DFT results

Calculations on orthorhombic FrKMnF5 (Pmmm) with AK13 yield a magnetization M of 0.00 Bohr magnetons per atom. Calculations on BaVCoP2 (I-4m2) with LDA yield a magnetization M of 0.07 Bohr magnetons per atom. Calculations on Sr2FeWO6 (Fm-3m) (spins alternating (001) planes) with HSE06 yield a magnetization M of 0.00 Bohr magnetons per atom. Calculations on tetragonal Mn4Fe (I4/m) with r2SCAN yield a magnetization M of 1.43 Bohr magnetons per atom.